DFT results

[PBE+D3(BJ)] SiO2 (I-4), (110) surface, 18.8 Å film (remark: doubtful: it includes the strain energy of another functional's geometry): surface formation energy = 1.63 J/m^2 [experimental value: SiO2 (phase not stated): mean surface energy 0.287 J/m² (surface free energy in vacuo)]
[DFT (r2SCAN)] W₂Ta (Fmmm), under -1.2% of biaxial strain in the (001) plane ({110} on the underlying cubic axes): density of states N(E) averaged over approximately E_F ± 0.4 eV = 0.469 states/eV per atom
[DFT (LDA)] Td-tungsten ditelluride (remark: doubtful: it includes the strain energy of another functional's geometry): formation enthalpy = -0.11 eV per atom [experimental value: formation enthalpy -38 kJ/mol, or -0.131 eV/atom (single crystal, 298.15 K, fluorine combustion calorimetry)]
[DFT (LDA)] In3P2As (P3m1), neutral In vacancy (next to 3 As and 1 P), 24-atom cell, from the pure elements (remark: doubtful): E_form = 3.22 eV
[DFT (r2SCAN)] YCuAs2 (P4/nmm), P substituting for As (4-fold site), 1 in 16: unit-cell edge length a = 3.873 Å, lattice parameter c = 9.923 Å, ⟨d⟩ from the doped site to its 4 NNs = 2.394 Å, change in average atomic volume = -0.643 %
[DFT-PBE] CoSbO₄(100) surface (I-4m2), 5.9 Å film: density of states N(E) averaged over approximately E_F ± 0.2 eV = 0.410 states/eV per atom
[PET-MAD-S 1.6 (machine-learned potential)] GaSc₂La₃Te₉ (P31m) (remark: doubtful: it includes the strain energy of another functional's geometry): formation enthalpy = -1.31 eV per atom
[DFT-PBEsol] Ni₄MoV(100) surface (C2/m), 8.4 Å film (remark: doubtful: it includes the strain energy of another functional's geometry): surface formation energy = 2.60 J/m^2